Formula	System	Method	Remark	Initial-state O 1s binding-energy shift (relative to its element's mean in the defect-free film) [eV]	Initial-state O 1s binding-energy shift (relative to the same atom without the defect) [eV]
amorphous In-Ga-O with In:Ga = 1:2	O atom (bonded to 3 Ga; 3.42 Å from the defect) at interstitial H (charge -1; as a hydroxyl; nearest metals Ga at 2.5 Å, In at 2.7 Å, Ga at 3.1 Å, In at 3.2 Å and Ga at 3.2 Å)	r2SCAN meta-GGA	not checked against measurements; a learned potential made the glass; the structure isn't a minimum in HSE06; metals trap two of the electrons, and in HSE06 such forms are almost never as stable as charge +1; includes a lasting rearrangement of the glass; without the cell's charged background, about 0.2 eV higher per unit of positive charge; with the core hole its sign may differ	-0.11	0.07
Ga2O3 (amorphous)	O atom (bonded to 3 Ga; 2.63 Å from the defect) at interstitial H (charge -1; as H on metal; nearest metals Ga at 1.6 Å, Ga at 2.3 Å, Ga at 3.0 Å, Ga at 3.1 Å and Ga at 3.2 Å)	r2SCAN meta-GGA	not checked against measurements; a learned potential made the glass; usually not the lowest form at this charge; without the cell's charged background, about 0.2 eV higher per unit of positive charge; with the core hole its sign may differ	-0.13	-0.27
amorphous mixed oxide of indium, gallium and zinc in the atomic proportions 2:3:1	O atom (bonded to 1 In and 2 Ga; 3.91 Å from the defect) at interstitial H (charge -1; as a hydroxyl; nearest metals Zn at 2.4 Å, Zn at 2.5 Å, In at 2.6 Å, Ga at 2.9 Å and Ga at 3.3 Å)	r2SCAN meta-GGA	not checked against measurements; a learned potential made the glass; metals trap two of the electrons, and in HSE06 such forms are almost never as stable as charge +1; includes a lasting rearrangement of the glass; without the cell's charged background, about 0.2 eV higher per unit of positive charge; with the core hole its sign may differ	0.41	-0.05
amorphous In-Ga oxide (In:Ga = 2:1)	O atom (bonded to 1 In and 2 Ga; 3.22 Å from the defect) at an O vacancy holding one H (charge +1; as H on metal; the missing O was bonded to 2 In and 1 Ga; nearest metals Ga at 1.9 Å, In at 2.1 Å, In at 2.4 Å, Ga at 3.0 Å and In at 3.1 Å)	r2SCAN meta-GGA	not checked against measurements; a learned potential made the glass; without the cell's charged background, about 0.2 eV higher per unit of positive charge; with the core hole its sign may differ	0.13	0.05
amorphous In-Zn-O with In:Zn = 5:1	O atom (neighbours In at 2.10 Å (which has 5 O), In at 2.11 Å (6 O), In at 2.19 Å (6 O); 2.38 Å from the defect) at interstitial H (charge -1; as H on metal; nearest metals In at 1.8 Å, In at 2.1 Å, In at 2.8 Å, In at 3.1 Å and In at 3.2 Å)	r2SCAN meta-GGA	not checked against measurements; a learned potential made the glass; usually not the lowest form at this charge; without the cell's charged background, about 0.2 eV higher per unit of positive charge; with the core hole its sign may differ	-0.89	-0.99
amorphous In-Ga-O with In:Ga = 3:1	O atom (of a hydroxyl; neighbours In at 2.08 Å (which has 5 O), In at 2.24 Å (6 O); H at 0.990 Å; 0.99 Å from the defect) at interstitial H (charge -1; as a hydroxyl; nearest metals In at 2.6 Å, In at 2.6 Å, In at 3.0 Å, In at 3.0 Å and Ga at 3.2 Å)	r2SCAN meta-GGA	not checked against measurements; a learned potential made the glass; it may ionize in a larger cell; metals trap two of the electrons, and in HSE06 such forms are almost never as stable as charge +1; includes a lasting rearrangement of the glass; without the cell's charged background, about 0.2 eV higher per unit of positive charge; with the core hole its sign may differ	0.17	0.72
InGaZnO4 (amorphous)	O atom (bonded to 1 In, 2 Ga and 1 Zn; to 1 In, 2 Ga and 2 Zn without the defect; 3.96 Å from the defect) at an O vacancy with one H 2.3 Å away (charge -1; as H on metal; the missing O was bonded to 3 In and 1 Ga; the metals nearest to the vacant site are In at 1.9 Å, In at 1.9 Å, Ga at 2.1 Å, In at 2.6 Å and Ga at 3.6 Å)	r2SCAN meta-GGA	not checked against measurements; a learned potential made the glass; it may ionize in a larger cell; metals trap two of the electrons, and in HSE06 such forms are almost never as stable as charge +1; without the cell's charged background, about 0.2 eV higher per unit of positive charge; with the core hole its sign may differ	0.09	0.18
amorphous Ga-Zn-O with Ga:Zn = 1:1	O atom (bonded to 2 Ga and 1 Zn; 3.23 Å from the defect) at interstitial H (charge -1; as a hydroxyl; nearest metals Zn at 2.2 Å, Zn at 2.4 Å, Ga at 2.5 Å, Ga at 3.0 Å and Ga at 3.0 Å)	r2SCAN meta-GGA	not checked against measurements; a learned potential made the glass; metals trap two of the electrons; includes a lasting rearrangement of the glass; without the cell's charged background, about 0.2 eV higher per unit of positive charge; with the core hole its sign may differ	0.14	0.05